Computed values

| Formula | Symmetry | System | Theory | Remark | Result |
|---|---|---|---|---|---|
| ordered BaAs1.5P1.5 | No. 8 | - | r²SCAN | - | formation energy -0.77 eV/atom |
| VCr2 | No. 227 | - | SCAN+rVV10 | - | density of states within about 0.4 eV of the Fermi level 1.139 states/eV per atom |
| Sc4Co(101) surface | No. 87 | 11.9 Å film | GGA-PBEsol | - | density of states within about 0.2 eV of the Fermi level 1.343 states/eV per atom |
| TiFe2Al | No. 123 | - | AM05 | - | density of states within about 0.4 eV of the Fermi level 0.973 states/eV per atom; largest spin moment on one atom 0.443 μB |
| Mg2Pt6B | No. 225 | neutral vacancy on the Mg sublattice, 36-atom cell, from the pure elements | r2SCAN+D3(BJ)-ATM | - | formation energy 3.73 eV |
| TiCoAl2(11-20) surface | No. 166 | 5.5 Å film | r²SCAN | - | work function 3.86 eV |
| trirutile nickel tantalate | - | - | HSE12s | doubtful: the k-points may have missed a band edge, or a crossing of bands | theoretical band gap 4.63 eV |
| Ni2CuAl3 | No. 11 | - | AM05 | - | density of states within about 0.4 eV of the Fermi level 0.294 states/eV per atom |
| LaZn2As2 | - | (10-11) slab, about 10 Å thick (on the ordered crystal's own axes), with Li for the outermost Zn | HSEsol+SOC | - | work function 2.70 eV |
| CaRuAsF(100) surface | No. 129 | 6.0 Å film | GGA-PBEsol | - | work function 3.85 eV |
| RbGaBiH | No. 156 | neutral vacancy on the H sublattice, 36-atom cell | r2SCAN+D3(BJ)-ATM | doubtful: the moment doesn't fit the electron count, so bands are partly filled on this k-mesh | net spin moment of the cell 0.750 μB; largest spin moment on one atom 0.149 μB |
| HfZrAg | I4mm | (100) surface, 4.8 Å film | r²SCAN | - | work function 3.62 eV |